Computed values

| Crystal | Space group | System | Functional | Remark | Result |
|---|---|---|---|---|---|
| 3C-SiC | F-43m | Cu on Si's site, 3C polytype, charge -2, spin 1/2, about C1 symmetry, nucleus: C with 3 Si at 1.80 to 1.82 Å and 1 Cu at 2.04 Å, 2.04 Å from the atom with the most spin | DD-PBE0 on HSE06 geometries | - | ¹³C Fermi contact term a 9.54 MHz; dipolar part of the ¹³C hyperfine interaction, (A∥ − A_iso)/2 6.07 MHz; net spin within the atom's Voronoi cell 0.059 electrons |
| surface reaction CH3CH2I_ads → C2H5_ads + I_ads on Mo(110) with 10.7 × 10¹⁴ cm⁻² of preadsorbed F | - | 1.12 nm² of surface per periodic cell | rev-vdW-DF2 | the layer has a lower arrangement that the search missed; the layer rearranges into a higher form than its reference, and a lower one may exist; further bonds break past the saddle | d(C–I) at the transition state for the bond being cleaved 2.99 Å; magnitude of the TS imaginary frequency with the slab atoms held fixed 80 cm^-1; q_ads(TS), net Bader charge -0.11 e; ΔZPE‡ (forward) -0.13 eV |
| amorphous indium gallium oxide with an atomic In:Ga ratio of 1:2 | - | O atom (bonded to 1 In and 3 Ga; 3.17 Å from the defect) at an O vacancy holding one H (charge +1; as H on metal; the missing O was bonded to 2 Ga; nearest metals Ga at 1.8 Å, Ga at 2.0 Å, Ga at 2.7 Å, In at 3.3 Å and In at 3.6 Å) | LAK on r2SCAN geometries | such values missed their lab check; a learned potential made the glass; the sign means little, as η is near 1 | ¹⁷O C_Q -3.49 MHz |
| gas-phase reaction TaMe5 + H2O → TaMe4(OH) + CH4 | - | - | transition-state theory on PBE0-D3(BJ) | not checked against measurements; the barrier from the reactants' complex may be much higher | log10(k_obs/s⁻¹) under pseudo-first-order conditions, 100 Pa co-reactant, 200 °C 0.6; log10(k_obs/s⁻¹) under pseudo-first-order conditions, 100 Pa co-reactant, 300 °C 0.8; log10(k_obs/s⁻¹) under pseudo-first-order conditions, 100 Pa co-reactant, 400 °C 1.0 |
| O vacancy with added H and F near the interface of orthorhombic Hf0.5Zr0.5O2(100) on amorphous SiO2 | - | orthorhombic Hf0.5Zr0.5O2 side, distance to interface 1 = 0.3 Å | HSE | one site in one model | net spin moment, q = +1 1 μ_B; largest Hirshfeld atomic magnetic moment, on Zr, in charge state +1 0.64 μ_B |
| an O vacancy with added F near the interface of Al-doped HfO2/SiO2 on Si(001) | - | 0.5 Å into the amorphous SiO2 from interface 2, the first interface of SiO2 with HfO2 | HSE | one site in one model | net spin moment, q = +1 0.00 μ_B; nearest-neighbor distance of the F atom, to Si, charge state +1 1.581 Å; IAO charge on the fluorine atom (q = +1) -0.54 e |
| the aqueous cleavage of the Si-N bond of SiF3-NHSi(NH2)3 (a cluster model of silicon nitride) by acid hydrolysis with H3O⁺ | - | 3 further explicit waters, etchant at 1 mol/L, associative path | ωB97M-V/SMD//B3LYP-D4 | this method missed its lab check; ωB97M-V's Si-N barriers are far below those from measured etch rates | ΔG‡ at 25 °C (maximum rise in G from the reactants or any prior minimum) 33.6 kJ/mol; log₁₀(k_TST/s⁻¹) per bond (25 °C, [etchant] = 1 M) 6.9 |
| gas-phase ligand exchange CoCl2 + SiH3N(CH3)2 → Co(N(CH3)2)Cl + SiH3Cl | - | - | PW6B95-D3(BJ)//ωB97X-D3(BJ) | not checked against measurements | heat of reaction ΔH at 298 K 36.0 kJ/mol |
| In interstitial in a-Ti47N33O20 | - | relaxed from the largest voids, site-averaged | PBEsol on r2SCAN geometries | the same calculation in r2SCAN missed its lab check; a learned potential made the glass; the glass settled further at some sites; a lower path may be missing; single hops understate the barrier to diffusion | activation energy of the lowest-barrier elementary jump 1.65 eV; E_sol at the TS of the minimum-barrier hop (vs. bulk In) 2.86 eV |
| gaseous W(CO)4 | - | name: tetracarbonyltungsten | CCSD(T)//ωB97X-D3(BJ) | not checked against measurements | vertical IE 8.26 eV; first adiabatic ionization energy 8.14 eV; EA_vert 1.78 eV; vertical photodetachment energy of the anion 2.03 eV |
| PF2* → PF* + F* on the Si-terminated Mo5Si3(110) surface | - | - | harmonic transition-state theory on rev-vdW-DF2 | this method missed its lab check on barriers | base-10 logarithm of the forward reaction rate constant in s⁻¹ at 200 °C 4.2; base-10 logarithm of the forward reaction rate constant in s⁻¹ at 300 °C 5.7; base-10 logarithm of the forward reaction rate constant in s⁻¹ at 400 °C 6.7; log10 of the reverse rate constant in s⁻¹ at 300 °C, per site at unit coverages 4.6 |
| dinickel silicide (Ni2Si) | Pnma | Co2Si-type, b < a < c, (010)[001] shear, all other stress components relaxed | r²SCAN | - | strain along the plane normal under 1.4% shear 0.0 %; strain along the plane normal under 3.5% shear 0.1 %; strain along the plane normal under 7% shear 0.5 %; strain along the plane normal under 10.5% shear 1.2 %; strain along the plane normal under 14% shear 2.1 %; strain along the plane normal under 17.5% shear 3.2 % |
| Al3Hf | I4/mmm | free-standing 0.81 nm thick (101) film, D022 structure, 9 atomic layers, both faces Al-terminated and cut 0.90 Å above the next Al layer, 300 K, current along [010] | r²SCAN | not checked against measurements; partly reconstructed from the ideal cut | width-normalized ballistic conductance 3.52 G₀/nm; Sharvin conductance per unit area 0.338 ×10¹⁵ S/m²; ratio of ballistic conductance per cross-sectional area to that of the bulk 0.648; conductivity relative to bulk at the same constant relaxation time 0.557 |
| a single Ir adatom at a B step (with a triangular microfacet) of Ag(111) | - | - | transition-state theory on RPBE with r2SCAN+rVV10's prefactor | the same calculation in r2SCAN+rVV10 missed its lab check on barriers; the adatom is metastable, as it's lower once it enters or rearranges the surface; functionals disagree on its spin | k_edge per path for hopping along the step foot (T = 25 °C) 19000 s⁻¹; k_edge per path for hopping along the step foot (T = 100 °C) 780000 s⁻¹; k_edge per path for hopping along the step foot (T = 250 °C) 5.3e+07 s⁻¹; k_edge per path for hopping along the step foot (T = 400 °C) 5.4e+08 s⁻¹ |
| reaction OH* → H* + O* on Al/Cu-terminated θ-CuAl2(101) | - | - | rev-vdW-DF2 | - | d(O–H) at the transition state for the bond being cleaved 1.28 Å; magnitude of the TS imaginary frequency with the slab atoms held fixed 1385 cm^-1; q_ads(TS), net Bader charge -1.58 e; ΔZPE‡ (forward) -0.19 eV |
| Ta4N5 | I4/m | interstitial vanadium diffusion | optB86b-vdW on r2SCAN geometries | not checked against measurements | activation energy for migration in the [001] direction 5.01 eV; upper limit on the migration energy for diffusion in all three dimensions 5.40 eV; formation energy of the highest transition state for V migration, referenced to bulk V 5.10 eV |
| the reaction Co(tmeda)Cl2* → Co(tmeda)Cl* + Cl* on Si-terminated CoSi2(111) precovered with 8.1 Cl per nm² | - | 1.49 nm² cell, tmeda: tetramethylethylenediamine | optB88-vdW//rev-vdW-DF2 | the same calculation in rev-vdW-DF2 missed its lab check on clean surfaces' barriers; the barrier may be far too high, as the path may not begin at the reactant's lowest pose; the surface itself rearranges; the clean surface was searched harder than the layer; only an estimate, as no saddle converged; it binds differently on the clean surface | transition-state destabilization relative to the clean surface, both energies referenced to the gas (positive = less stable) 3.09 eV |
| AlFI3* → AlI3* + F* on D0₂₃-ZrAl3(110), Al-terminated | - | - | rev-vdW-DF2 | this method puts whole depositions too far uphill | reaction energy at infinite separation of the adsorbed species -0.78 eV |
| (0001)-oriented wurtzite Al0.67Sc0.33N between shorted (110)-oriented tungsten electrodes | - | 8 cation planes thick, ordered alloy with zigzag chains of the rarer cation, bcc W strained to fit the film, abrupt single-domain model, with 1/3 N added for each outermost cation at its top interface, polarized toward the top interface | PBEsol with a finer k-mesh on r2SCAN+rVV10 geometries | not checked against measurements; includes any change in the interface's reconstruction | energy relative to the stoichiometric interface (N2 reference at 0 K, uncorrected) -2.13 eV per N added |
| pristine copper (111) substrate | - | C atom (bonded to H, C and Co, and to 3 Cu of the surface) of intact adsorbed dicobalt hexacarbonyl tert-butylacetylene, adsorption density 0.67 nm⁻² | r2SCAN ΔSCF on r2SCAN+rVV10 geometries | not checked against measurements; partly dissociated, with a bond stretched by over 18% | core-level C 1s binding-energy shift (relative to C bonded to H, C and 2 Co in gaseous CCTBA, after adding the adsorbate-free surface's work function) -2.00 eV; initial-state part of the C 1s shift (relative to C bonded to H, C and 2 Co in gaseous CCTBA, after adding the adsorbate-free surface's work function) 0.34 eV; final-state (screening) part of the C 1s shift (relative to C bonded to H, C and 2 Co in gaseous CCTBA, after adding the adsorbate-free surface's work function) -2.34 eV |
| amorphous indium zinc oxide with an atomic In:Zn ratio of 2:1 | - | O atom (neighbours Zn at 1.93 Å (which has 4 O), Zn at 2.07 Å (3 O), In at 2.16 Å (6 O), In at 2.41 Å (6 O); 3.54 Å from the defect) at an O vacancy (charge 0; the missing O was bonded to 1 In and 2 Zn; nearest metals Zn at 1.7 Å, In at 1.8 Å, Zn at 2.4 Å, In at 3.5 Å and In at 3.5 Å) | r2SCAN with half a core hole | such values missed their lab check; a learned potential made the glass; includes a lasting rearrangement of the glass | ΔE_onset (O K-edge XAS, relative to the same atom without the defect) 0.54 eV; defect-induced shift of the same atom's O K-edge absorption centroid 0.00 eV |
| (0001) face of beta-Si3N4 carrying 6.0 NH2 sites and 6.0 NH sites per nm² | - | band of the rock of NH2 bonded to Si (one mode per cell) at the reacting site after the step N-HfCl2(NH2)* + NH3 → N-HfCl(NH2)2* + HCl (earlier: HfCl4 binds at N-H and loses Cl as HCl, then NH3 replaces the grafted group's Cl with NH2, releasing HCl), cell covering 1.5 square nanometres | GGA-PBEsol | not checked against measurements; the product may have lower forms; less sure, as it couples to atoms that were held | infrared band strength per cell for out-of-plane polarisation 0.4 km/mol |
| HfO2 (polar orthorhombic, No. 29) doped with Y and Ta on 6.25% and 6.25% of the cation sites respectively | - | 0% biaxial strain relative to the polar phase's (001) plane, lowest-energy orientation for this phase, one Hf28Y2Ta2O64 SQS cell | r2SCAN+rVV10 | not checked against measurements | shortest axis of the pseudocubic unit cell 5.030 Å; median of the three pseudocubic lattice parameters 5.056 Å; maximum pseudocubic lattice parameter 5.239 Å |
| amorphous gallium zinc oxide with an atomic Ga:Zn ratio of 5:1 | - | Ga atom (bonded to 5 O; 3.26 Å from the defect) at an O vacancy with one H 2.4 Å away (charge -1; as H on metal; the missing O was bonded to 2 Ga and 1 Zn; the metals nearest to the vacant site are Ga at 1.5 Å, Zn at 1.7 Å, Ga at 2.1 Å, Ga at 2.6 Å and Ga at 2.9 Å) | LAK on r2SCAN geometries | such values missed their lab check; a learned potential made the glass; metals trap two of the electrons | NQCC C_Q for Ga-71 19.4 MHz |
| initially bare tetragonal SrTiO3(001), SrO-ended, after replacing 0.8 O per nm² by 2 Cl each | - | removal of one surface atom as SrCl2(g), 1.21 nm² cell | rev-vdW-DF2//r2SCAN+rVV10 | not checked against measurements; an upper bound | removal energy at the easiest site found, with any ligands taken from the surface 5.63 eV |
| Pt substituted for one Ti atom 0.2 Å below the TiN(100) surface | - | - | RPBE on rescaled rev-vdW-DF2 geometries | the same calculation in rev-vdW-DF2 missed its lab check on pure metals | reaction energy ΔE for host + Pt(s) → Pt-substituted host + Ti(s) 5.07 eV; energy of segregation from the corresponding site 4.2 Å deep to this site (negative if favorable) -2.07 eV |
| lone Ni adatom at a square-microfaceted A step on Au(111) | - | - | RPBE | - | step-foot site energy referenced to the terrace -0.706 eV |
| the reaction HCOOH* → HCOO* + H* on Ru(0001) precovered with 2.9 CH2CHCH2 per nm² | - | 1.02 nm² cell | rev-vdW-DF2 | not checked against measurements | reaction energy at infinite separation of the adsorbed species -1.26 eV |
| interstitial fluorine near the interface between amorphous HfO2 and the underlying amorphous InGaZn4O7 | - | 4.6 Å into the amorphous HfO2 from interface 1, bonded to 2 Hf at charge +1, bonded to 3 Hf at charge -1, Fermi level at the VBM of amorphous InGaZn4O7, against F2 molecules | r²SCAN | one site in one model; includes a wider rearrangement of the stack; its depth differs with its charge; not checked against measurements | ΔE_f, charge state +1 -2.31 eV |
| gaseous Ru(PhEt)(chd) | - | name: (1,3-cyclohexadiene)(ethylbenzene)ruthenium | G0W0@ωB97X-D3(BJ)//ωB97X-D3(BJ) | not checked against measurements | electron binding energy of occupied level 7, numbered downward from the highest with degenerate levels taken together 10.5 eV; electron binding energy of occupied level 8, numbered downward from the highest with degenerate levels taken together 11.2 eV; electron binding energy of occupied level 9, numbered downward from the highest with degenerate levels taken together 12.1 eV; electron binding energy of occupied level 10, numbered downward from the highest with degenerate levels taken together 12.1 eV; electron binding energy of occupied level 11, numbered downward from the highest with degenerate levels taken together 12.8 eV; electron binding energy of occupied level 12, numbered downward from the highest with degenerate levels taken together 13.1 eV |
| α-cristobalite SiO2(101) slab bearing 4.9 single silanols (≡Si-OH) per square nanometer of surface | - | band of the Hf-O stretch of OH bonded to Hf (mixed with the bend of OH bonded to Hf; one mode per cell) at the reacting site before the step O-HfCl(OH)2* + H2O → O-Hf(OH)3* + HCl (earlier: HfCl4 binds at O-H and loses Cl as HCl, then H2O replaces the grafted group's Cl with OH, releasing HCl (twice)), cell covering 1.6 square nanometres | GGA-PBEsol | such values missed their lab check in r2SCAN+rVV10 | harmonic normal-mode frequency 628 cm^-1 |
| F adatom on the Al-terminated NiAl(100) surface | - | 1.5 F/nm², most stable site | rev-vdW-DF2 | this method missed its lab check on pure metals; the clean slab may be magnetic | F adsorption energy, reference gaseous HF minus one-half H2, negative = exothermic -2.23 eV |